{"formula": "rhombohedral Al3NO3", "sg": "R-3m", "xc": "an optimally tuned hybrid (PBE-based)", "theoretical smallest vertical gap minus fundamental gap at the optimally tuned hybrid level [eV]": 0.00, "tuned short-range Hartree–Fock exchange fraction [%]": 33.8, "quadratic spread of the Wannier function used to tune the functional [Å²]": 1.18}
{"formula": "monoclinic Ag4CdS7Si2", "sg": "Cc", "xc": "an optimally tuned hybrid (PBE-based, with a spin-orbit correction)", "theoretical smallest vertical gap minus fundamental gap at the optimally tuned hybrid level [eV]": 0.31}